{"compound": "CuPdIrS4", "space_group": "Imma", "method": "r²SCAN", "fraction of incident sunlight absorbed by an opaque specimen [%]": 58, "visible light transmittance of a 10 nm film [%]": 42, "hyperbolic bandwidth [eV]": 0.00, "mean interband ε″ (800–2500 nm)": 16}
{"compound": "hexagonal Ba2Au2SbAs", "space_group": "P-6m2, no. 187", "method": "r²SCAN+rVV10", "fraction of incident sunlight absorbed by an opaque specimen [%]": 60, "visible light transmittance of a 10 nm film [%]": 25, "hyperbolic bandwidth [eV]": 0.00, "mean interband ε″ (800–2500 nm)": 7.4}
{"compound": "monoclinic In2SnTe2", "space_group": "C2/m, no. 12", "method": "r²SCAN+rVV10", "fraction of incident sunlight absorbed by an opaque specimen [%]": 39, "visible light transmittance of a 10 nm film [%]": 14, "hyperbolic bandwidth [eV]": 0.00, "mean interband ε″ (800–2500 nm)": 29}
{"compound": "trigonal Pb2Bi2Te5", "space_group": "P-3m1, no. 164", "method": "r²SCAN+rVV10", "fraction of incident sunlight absorbed by an opaque specimen [%]": 43, "visible light transmittance of a 10 nm film [%]": 12, "hyperbolic bandwidth [eV]": 0.00, "mean interband ε″ (800–2500 nm)": 23}
{"compound": "cubic YbSiO3", "space_group": "Pm-3m, no. 221", "method": "r²SCAN", "fraction of incident sunlight absorbed by an opaque specimen [%]": 86, "visible light transmittance of a 10 nm film [%]": 86, "mean interband ε″ (800–2500 nm)": 0.39}
{"compound": "hexagonal ZrFe6Sn6", "space_group": "P6/mmm, no. 191", "method": "r²SCAN", "fraction of incident sunlight absorbed by an opaque specimen [%]": 45, "visible light transmittance of a 10 nm film [%]": 19, "hyperbolic bandwidth [eV]": 0.00, "mean interband ε″ (800–2500 nm)": 40}